Calculated properties

With DFT (LDA), we obtain for MnP-type nickel monogermanide (under uniaxial strain of +1% in the [001] direction) an electronic density of states near the Fermi level (within about 0.2 eV) of 0.305 states/eV per atom, an E_strain of 0.571 meV atom⁻¹ and a σ_uniaxial (tensile > 0) of 1.306 GPa.
With optB88-vdW, we obtain for Y3SbAsSe (C2, No. 5) a computed band gap of 0.00 eV.
Calculations on SrMgSe2 (R-3m) (+1% biaxial strain in the (0001) plane) with vdW-DF3-opt1 yield a computed direct band gap of 2.167 eV.
Calculations on CaB2GeO6 (R-3, No. 148) with B3LYP yield a stiffness matrix element C33 of 159.9 GPa, a stiffness matrix element C44 of 50.19 GPa, a ν_VRH of 0.269, a longitudinal wave speed cL in a polycrystal of 7.866 km s⁻¹, a shear sound speed (polycrystalline) of 4.424 km s⁻¹ and a Debye temperature ΘD from the average sound velocity of 674.7 K.
Calculations on ZrSnO4 (I41md, No. 109) with DFT (PBEsol) yield a shear sound speed (polycrystalline) of 3.819 km s⁻¹ and a Debye temperature ΘD from the average sound velocity of 547.4 K.
With HSEsol, we obtain for KLaTe2 (R-3m) a computed band gap of 2.15 eV.
Calculations on Cu2InGaS4 (I-4, No. 82) (under uniaxial strain of -0.75% in the [110] direction) with DD-RSH-CAM yield a computed band gap of 2.24 eV.
With hybrid DFT (HSE06), we obtain for ZrPt2Ag (I4/mmm, No. 139) a Debye temperature ΘD from the average sound velocity of 311.1 K.